DFT results

We ran HSE06 on r2SCAN geometries on an O atom (neighbours Ga at 1.96 Å (which has 4 O), Ga at 1.96 Å (4 O), Zn at 2.13 Å (5 O), In at 2.30 Å (6 O); 2.68 Å from the defect) at an O vacancy (charge +1; the missing O was bonded to 1 In, 1 Ga and 2 Zn; nearest metals In at 1.7 Å, Ga at 2.0 Å, Zn at 2.3 Å, Zn at 2.6 Å and Ga at 3.5 Å) in amorphous InGaZnO4 (cooled at 3 K/ps) (remark: not checked against measurements; a learned potential made the glass; this form is never the stable one in HSE06) and found that its ¹⁷O Fermi contact term is -32.0 MHz, its ¹⁷O hyperfine tensor eigenvalue closest to zero is -24.2 MHz, its ¹⁷O hyperfine principal value (intermediate in magnitude) is -24.5 MHz and its largest-magnitude principal value of the ¹⁷O hyperfine tensor is -47.2 MHz. We ran r2SCAN on an O atom (neighbours Ga at 1.87 Å (which has 4 O), Zn at 2.01 Å (4 O), Ga at 2.26 Å (5 O), In at 2.36 Å (5 O); H at 2.28 Å; 2.28 Å from the defect) at interstitial H (charge 0; as H on metal; nearest metals Zn at 1.7 Å, Zn at 1.8 Å, Ga at 2.9 Å, Ga at 3.0 Å and In at 3.1 Å) in amorphous In-Ga-Zn oxide (In:Ga:Zn = 1:4:1) (remark: a learned potential made the glass; the structure isn't a minimum in HSE06; this form is never the stable one in HSE06) and found that its ¹⁷O Fermi contact term is -51.0 MHz, its ¹⁷O hyperfine tensor eigenvalue closest to zero is -25.0 MHz, its ¹⁷O hyperfine principal value (intermediate in magnitude) is -25.0 MHz and its largest-magnitude principal value of the ¹⁷O hyperfine tensor is -102 MHz. We ran r2SCAN on an O atom (neighbours Zn at 1.88 Å (which has 3 O), In at 2.13 Å (5 O), In at 2.26 Å (6 O), In at 2.41 Å (5 O); 2.52 Å from the defect) at an O vacancy (charge +1; the missing O was bonded to 2 In and 2 Zn; nearest metals Zn at 1.8 Å, In at 2.1 Å, Zn at 2.2 Å, In at 2.9 Å and Zn at 3.0 Å) in amorphous In-Zn oxide (In:Zn = 1:3) (remark: not checked against measurements; a learned potential made the glass; it may ionize in a larger cell; this form is never the stable one in HSE06) and found that its ¹⁷O Fermi contact term is -49.7 MHz, its ¹⁷O hyperfine tensor eigenvalue closest to zero is -40.1 MHz, its ¹⁷O hyperfine principal value (intermediate in magnitude) is -40.6 MHz and its largest-magnitude principal value of the ¹⁷O hyperfine tensor is -68.3 MHz. When an O atom (neighbours Zn at 1.92 Å (which has 3 O), Zn at 1.93 Å (4 O), Zn at 1.96 Å (4 O), Zn at 2.05 Å (5 O); 3.56 Å from the defect) at an O vacancy (charge +1; the missing O was bonded to 1 Ga and 3 Zn; nearest metals Zn at 2.0 Å, Zn at 2.1 Å, Zn at 2.3 Å, Zn at 3.0 Å and Ga at 3.0 Å) in amorphous ternary oxide containing gallium and zinc in a mole ratio of 1 to 2 is calculated with r2SCAN (remark: not checked against measurements; a learned potential made the glass; this form is never the stable one in HSE06), the ¹⁷O Fermi contact term is -35.1 MHz, the ¹⁷O hyperfine tensor eigenvalue closest to zero is -26.2 MHz, the ¹⁷O hyperfine principal value (intermediate in magnitude) is -26.3 MHz and the largest-magnitude principal value of the ¹⁷O hyperfine tensor is -52.8 MHz. When an O atom (neighbours Ga at 1.91 Å (which has 3 O), Zn at 2.02 Å (4 O), Zn at 2.03 Å (4 O), Zn at 2.05 Å (4 O); 3.2 Å from the defect) at an O vacancy (charge +1; the missing O was bonded to 2 Ga and 1 Zn; nearest metals Ga at 1.6 Å, Zn at 1.8 Å, Ga at 2.1 Å, Zn at 3.4 Å and Zn at 3.4 Å) in amorphous ternary oxide containing gallium and zinc in a mole ratio of 1 to 5 is calculated with r2SCAN (remark: not checked against measurements; a learned potential made the glass; this form is never the stable one in HSE06), the ¹⁷O Fermi contact term is -39.5 MHz, the ¹⁷O hyperfine tensor eigenvalue closest to zero is -27.8 MHz, the ¹⁷O hyperfine principal value (intermediate in magnitude) is -27.9 MHz and the largest-magnitude principal value of the ¹⁷O hyperfine tensor is -62.8 MHz. When an O atom (neighbours Ga at 1.84 Å (which has 4 O), Zn at 2.02 Å (4 O), In at 2.19 Å (6 O), In at 2.46 Å (5 O); 2.84 Å from the defect) at an O vacancy (charge +1; the missing O was bonded to 1 In, 1 Ga and 1 Zn; nearest metals In at 1.9 Å, Zn at 2.0 Å, Ga at 2.7 Å, Zn at 3.4 Å and Ga at 3.5 Å) in amorphous indium gallium zinc oxide with an atomic ratio of In:Ga:Zn = 1:2:1 is calculated with LAK on r2SCAN geometries (remark: not checked against measurements; a learned potential made the glass; it may ionize in a larger cell; this form is never the stable one in HSE06), the ¹⁷O Fermi contact term is -94.0 MHz, the ¹⁷O hyperfine tensor eigenvalue closest to zero is -84.0 MHz, the ¹⁷O hyperfine principal value (intermediate in magnitude) is -84.0 MHz and the largest-magnitude principal value of the ¹⁷O hyperfine tensor is -114 MHz. We ran r2SCAN on an O atom (neighbours Ga at 1.86 Å (which has 4 O), Ga at 1.93 Å (3 O), Ga at 1.96 Å (6 O); 3.17 Å from the defect) at interstitial H (charge 0; as a hydroxyl; nearest metals Ga at 2.4 Å, Ga at 2.6 Å, Ga at 2.6 Å, Ga at 3.2 Å and Ga at 3.2 Å) in amorphous form of Ga<sub>2</sub>O<sub>3</sub> (remark: not checked against measurements; a learned potential made the glass; this form is never the stable one in HSE06) and found that its ¹⁷O Fermi contact term is -126 MHz, its ¹⁷O hyperfine tensor eigenvalue closest to zero is -115 MHz, its ¹⁷O hyperfine principal value (intermediate in magnitude) is -115 MHz and its largest-magnitude principal value of the ¹⁷O hyperfine tensor is -148 MHz. We ran HSE06 on r2SCAN geometries on an O atom (neighbours Ga at 1.87 Å (which has 3 O), Ga at 1.92 Å (4 O), In at 2.19 Å (5 O); 2.37 Å from the defect) at an O vacancy (charge +1; the missing O was bonded to 1 In and 3 Ga; nearest metals Ga at 1.9 Å, Ga at 2.2 Å, Ga at 2.3 Å, In at 2.5 Å and Ga at 3.4 Å) in amorphous ternary oxide containing indium and gallium in a mole ratio of 1 to 5 (remark: not checked against measurements; a learned potential made the glass; this form is never the stable one in HSE06) and found that its ¹⁷O Fermi contact term is -83.0 MHz, its ¹⁷O hyperfine tensor eigenvalue closest to zero is -74.0 MHz, its ¹⁷O hyperfine principal value (intermediate in magnitude) is -74.0 MHz and its largest-magnitude principal value of the ¹⁷O hyperfine tensor is -102 MHz. We ran r2SCAN on an O atom (neighbours Ga at 1.83 Å (which has 4 O), Ga at 1.87 Å (3 O), Ga at 1.92 Å (4 O); 3.03 Å from the defect) at an O vacancy (charge +1; the missing O was bonded to 2 In and 2 Ga; nearest metals Ga at 1.8 Å, In at 2.1 Å, In at 2.2 Å, Ga at 2.5 Å and Ga at 3.8 Å) in amorphous ternary oxide containing indium and gallium in a mole ratio of 1 to 2 (remark: not checked against measurements; a learned potential made the glass; this form is never the stable one in HSE06) and found that its ¹⁷O Fermi contact term is -38.2 MHz, its ¹⁷O hyperfine tensor eigenvalue closest to zero is -23.1 MHz, its ¹⁷O hyperfine principal value (intermediate in magnitude) is -23.3 MHz and its largest-magnitude principal value of the ¹⁷O hyperfine tensor is -68.1 MHz. We ran r2SCAN on an O atom (neighbours Ga at 1.86 Å (which has 4 O), Ga at 1.86 Å (4 O), In at 2.11 Å (4 O); 3.76 Å from the defect) at an O vacancy holding one H (charge 0; as H on metal; the missing O was bonded to 3 In and 1 Zn; nearest metals In at 2.0 Å, In at 2.1 Å, Zn at 2.4 Å, Zn at 3.2 Å and Zn at 3.2 Å) in amorphous indium gallium zinc oxide with an atomic ratio of In:Ga:Zn = 2:1:3 (remark: not checked against measurements; a learned potential made the glass; it may ionize in a larger cell; this form is never the stable one in HSE06) and found that its ¹⁷O Fermi contact term is -75.0 MHz, its ¹⁷O hyperfine tensor eigenvalue closest to zero is -65.0 MHz, its ¹⁷O hyperfine principal value (intermediate in magnitude) is -66.0 MHz and its largest-magnitude principal value of the ¹⁷O hyperfine tensor is -93.0 MHz. We ran r2SCAN on an O atom (neighbours Ga at 1.85 Å (which has 4 O), Ga at 1.85 Å (3 O), Zn at 1.96 Å (4 O); 3.36 Å from the defect) at an O vacancy (charge +1; the missing O was bonded to 3 Ga; nearest metals Ga at 1.8 Å, Ga at 2.0 Å, Ga at 2.1 Å, Zn at 3.3 Å and Zn at 3.6 Å) in amorphous ternary oxide containing gallium and zinc in a mole ratio of 1 to 1 (remark: not checked against measurements; a learned potential made the glass; this form is never the stable one in HSE06) and found that its ¹⁷O Fermi contact term is -67.7 MHz, its ¹⁷O hyperfine tensor eigenvalue closest to zero is -54.3 MHz, its ¹⁷O hyperfine principal value (intermediate in magnitude) is -54.8 MHz and its largest-magnitude principal value of the ¹⁷O hyperfine tensor is -94.0 MHz. When an O atom (neighbours Ga at 1.95 Å (which has 5 O), In at 2.03 Å (3 O), In at 2.17 Å (5 O); 2.75 Å from the defect) at an O vacancy (charge +1; the missing O was bonded to 1 In and 2 Ga; nearest metals In at 1.5 Å, Ga at 1.8 Å, Ga at 3.5 Å, Ga at 3.5 Å and In at 3.5 Å) in amorphous ternary oxide containing indium and gallium in a mole ratio of 1 to 1 is calculated with r2SCAN (remark: not checked against measurements; a learned potential made the glass; this form is never the stable one in HSE06), the ¹⁷O Fermi contact term is -28.6 MHz, the ¹⁷O hyperfine tensor eigenvalue closest to zero is -16.9 MHz, the ¹⁷O hyperfine principal value (intermediate in magnitude) is -18.2 MHz and the largest-magnitude principal value of the ¹⁷O hyperfine tensor is -50.7 MHz.